With r2SCAN with HSE06 band edges, we obtain for a Zn monovacancy in rhombohedral KZn4P3 in R-3m, No. 166 (site 6c at 0 0 0.2) a (0/2-) level relative to the valence band maximum of 0.30 eV and a (0/2-) level's depth below the conduction band minimum of 0.90 eV.
Calculations on a S-on-O antisite defect in hexagonal yttrium oxide sulfide in P-3m1, No. 164 with r2SCAN with HSE06 band edges yield a (+/0) level relative to the valence band maximum of 0.59 eV, a (+/0) level's depth below the conduction band minimum of 3.55 eV, a (0/-) level relative to the valence band maximum of 4.00 eV and a (0/-) level's depth below the conduction band minimum of 0.14 eV.
Calculations on a Cd-on-Al antisite defect in tetragonal AgCd2AlO4 in I-42m, No. 121 with DFT-HSE06 yield a (0/-) level relative to the valence band maximum of 0.71 eV and a (0/-) level's depth below the conduction band minimum of 0.65 eV.
Calculations on Tm substituting for Li in rhombohedral Li2TaNbO6 in R3, No. 146 (site 3a at 0 0 0) with DFT-HSE06 (remark: further charges may be stable; 4f levels left out) yield a (2+/+) level relative to the valence band maximum of 4.41 eV and a (2+/+) level's depth below the conduction band minimum of 0.74 eV.
With PBE0, we obtain for Ta substituting for Sn complexed with Sb substituting for Sn in tetragonal rutile tin(IV) oxide (remark: at or just beyond a band edge in HSE06) a (2+/0) level relative to the valence band maximum of 3.39 eV and a (2+/0) level's depth below the conduction band minimum of 0.16 eV.
With DFT-HSE06, we obtain for N substituting for S in cubic ordered Cd0.75Zn0.25S in P-43m, No. 215 a (3+/2+) level relative to the valence band maximum of 0.20 eV, a (3+/2+) level's depth below the conduction band minimum of 2.14 eV, a (0/-) level relative to the valence band maximum of 0.60 eV and a (0/-) level's depth below the conduction band minimum of 1.73 eV.
Calculations on interstitial Lu in X2-Lu2SiO5 in C2/c with r2SCAN with HSE06 band edges yield a (0/-) level relative to the valence band maximum of 5.88 eV and a (0/-) level's depth below the conduction band minimum of 0.37 eV.
With DFT-HSE06, we obtain for F substituting for O in moskvinite KNa2YSi6O15 (site 16j at 0.19 0.09 0.08) a (+/-) level relative to the valence band maximum of 5.30 eV and a (+/-) level's depth below the conduction band minimum of 1.41 eV.
Calculations on a F monovacancy in triclinic ZnTaO3F in P-1, No. 2 with r2SCAN with HSE06 band edges (remark: further charges may be stable) yield a (+/-) level relative to the valence band maximum of 4.59 eV and a (+/-) level's depth below the conduction band minimum of 1.38 eV.
With r2SCAN with HSE06 band edges, we obtain for C substituting for O in monoclinic CaTe2O5 in P2_1/c, No. 14 (site 4e at 0.48 0.61 0.09) (remark: further charges may be stable) a (0/-) level relative to the valence band maximum of 3.23 eV, a (0/-) level's depth below the conduction band minimum of 1.49 eV, a (-/2-) level relative to the valence band maximum of 3.40 eV and a (-/2-) level's depth below the conduction band minimum of 1.32 eV.
Calculations on interstitial Si in Tb2SiCl2 in P-3m1 with r2SCAN+rVV10 with HSE06 band edges (remark: further charges may be stable; 4f levels left out) yield a (2+/+) level relative to the valence band maximum of 0.15 eV, a (2+/+) level's depth below the conduction band minimum of 0.03 eV, a (+/0) level relative to the valence band maximum of 0.18 eV and a (+/0) level's depth below the conduction band minimum of 0.01 eV.
With DFT-HSE06, we obtain for a N monovacancy in tetragonal ordered Ga0.5Al0.5N in I-42d, No. 122 a (3+/2+) level relative to the valence band maximum of 0.53 eV, a (3+/2+) level's depth below the conduction band minimum of 3.70 eV, a (2+/+) level relative to the valence band maximum of 0.64 eV, a (2+/+) level's depth below the conduction band minimum of 3.59 eV, a (+/0) level relative to the valence band maximum of 3.54 eV and a (+/0) level's depth below the conduction band minimum of 0.69 eV.
Calculations on Be substituting for B in orthorhombic Ra2B5O9I in Pnn2, No. 34 (site 4c at 0.18 0.3 0.5) with r2SCAN with HSE06 band edges (remark: further charges may be stable) yield a (0/-) level relative to the valence band maximum of 1.74 eV and a (0/-) level's depth below the conduction band minimum of 3.61 eV.
Calculations on C on P's site in Ba2MgGa2P4 in C2/m (site 4i at 0.21 0 0.18) with DD-RSH-CAM yield a (+/-) level relative to the valence band maximum of 0.58 eV and a (+/-) level's depth below the conduction band minimum of 0.39 eV.
With DD-RSH-CAM, we obtain for Sr on Ag's site in delafossite AgRhO2 in R-3m (remark: further charges may be stable) a (+/0) level relative to the valence band maximum of 2.38 eV and a (+/0) level's depth below the conduction band minimum of 0.04 eV.
Calculations on Li substituting for Hg in cinnabar mercury(II) telluride with r2SCAN+rVV10 with HSE06 band edges (remark: further charges may be stable) yield a (+/-) level relative to the valence band maximum of 0.06 eV and a (+/-) level's depth below the conduction band minimum of 0.89 eV.
With r2SCAN with HSE06 band edges, we obtain for Sn on Nb's site in Ba6SnNb4O18 in R-3m (site 6c at 0 0 0.28) (remark: further charges may be stable) a (0/-) level relative to the valence band maximum of 0.79 eV and a (0/-) level's depth below the conduction band minimum of 3.97 eV.
With r2SCAN+rVV10 with HSE06 band edges, we obtain for a Sb-on-Sn antisite defect in tetragonal MgSnSb2 in I-42d, No. 122 a (+/0) level relative to the valence band maximum of 0.70 eV and a (+/0) level's depth below the conduction band minimum of 0.32 eV.
With r2SCAN with HSE06 band edges, we obtain for Al substituting for Si in tetragonal Cu2MgSiS4 in I-42m, No. 121 a (0/-) level relative to the valence band maximum of 0.20 eV and a (0/-) level's depth below the conduction band minimum of 2.78 eV.
With DFT-HSE06, we obtain for a Si monovacancy in monoclinic sodium monosilicide in C2/c, No. 15 (site 8f at 0.06 0.2 0.69) a (2+/+) level relative to the valence band maximum of 0.23 eV, a (2+/+) level's depth below the conduction band minimum of 1.45 eV, a (+/0) level relative to the valence band maximum of 0.66 eV, a (+/0) level's depth below the conduction band minimum of 1.02 eV, a (0/-) level relative to the valence band maximum of 1.43 eV and a (0/-) level's depth below the conduction band minimum of 0.25 eV.
Calculations on S on Mo's site in MoSeS in P-6m2 (site 1d at 1/3 2/3 0.5) with r2SCAN+rVV10 with HSE06 band edges yield a (+/0) level relative to the valence band maximum of 0.28 eV, a (+/0) level's depth below the conduction band minimum of 0.70 eV, a (0/-) level relative to the valence band maximum of 0.89 eV and a (0/-) level's depth below the conduction band minimum of 0.09 eV.
With r2SCAN with HSE06 band edges, we obtain for O vacancy in SrSnO3 in Imma (site 8g at 0.25 0.04 0.25) (remark: further charges may be stable; The perfect crystal gains by a distortion that a defect or a carrier set off in another calculation, so it is probably unstable at 0 K, and these numbers are for the undistorted form) a (2+/+) level relative to the valence band maximum of 2.70 eV, a (2+/+) level's depth below the conduction band minimum of 0.77 eV, a (+/0) level relative to the valence band maximum of 2.73 eV and a (+/0) level's depth below the conduction band minimum of 0.74 eV.
Calculations on Al substituting for Mg in tetragonal Mg6CdZnO8 in P4/mmm, No. 123 (site 1b at 0 0 0.5) with r2SCAN with HSE06 band edges yield a (+/0) level relative to the valence band maximum of 2.94 eV and a (+/0) level's depth below the conduction band minimum of 0.02 eV.
Calculations on Si substituting for Al in tetragonal ordered Ga0.5Al0.5Sb in I-42d, No. 122 with DD-RSH-CAM yield a (+/0) level relative to the valence band maximum of 1.43 eV and a (+/0) level's depth below the conduction band minimum of 0.03 eV.
Calculations on N substituting for Te in rhombohedral SrCaTeSe in R3m, No. 160 with DFT-HSE06 (remark: further charges may be stable) yield a (0/-) level relative to the valence band maximum of 0.55 eV and a (0/-) level's depth below the conduction band minimum of 1.86 eV.
With DD-RSH-CAM, we obtain for a S monovacancy in tetragonal germanium disulphide in P4_2/nmc, No. 137 a (0/-) level relative to the valence band maximum of 1.90 eV, a (0/-) level's depth below the conduction band minimum of 0.91 eV, a (-/2-) level relative to the valence band maximum of 2.65 eV and a (-/2-) level's depth below the conduction band minimum of 0.16 eV.
Calculations on Ge substituting for Si complexed with Al substituting for Si in 4H-carborundum with DFT-HSE06 yield a (0/-) level relative to the valence band maximum of 0.21 eV and a (0/-) level's depth below the conduction band minimum of 2.93 eV.
Calculations on Ni on Ag's site in BaAgAs in P63/mmc with r2SCAN+rVV10 with HSE06 band edges yield a (0/-) level relative to the valence band maximum of 0.20 eV and a (0/-) level's depth below the conduction band minimum of 0.49 eV.
With DFT-HSE06, we obtain for interstitial H in Y3ScO6 in R-3 (remark: further charges may be stable) a (+/-) level relative to the valence band maximum of 3.79 eV and a (+/-) level's depth below the conduction band minimum of 2.40 eV.
With r2SCAN with HSE06 band edges, we obtain for a Mg monovacancy in trigonal MgGeTeO6 in P-31c, No. 163 a (-/2-) level relative to the valence band maximum of 1.73 eV and a (-/2-) level's depth below the conduction band minimum of 3.00 eV.
Calculations on interstitial Pt in orthorhombic Rb2Pt3S4 in Fmmm, No. 69 with DD-RSH-CAM yield a (2+/+) level relative to the valence band maximum of 0.23 eV, a (2+/+) level's depth below the conduction band minimum of 2.80 eV, a (+/0) level relative to the valence band maximum of 0.97 eV and a (+/0) level's depth below the conduction band minimum of 2.07 eV.
With DFT-HSE06, we obtain for a Ga-on-As antisite defect complexed with Be substituting for Ga in cubic gallium monoarsenide (remark: at or just beyond a band edge in HSE06) a (2-/3-) level relative to the valence band maximum of 1.43 eV and a (2-/3-) level's depth below the conduction band minimum of -0.08 eV.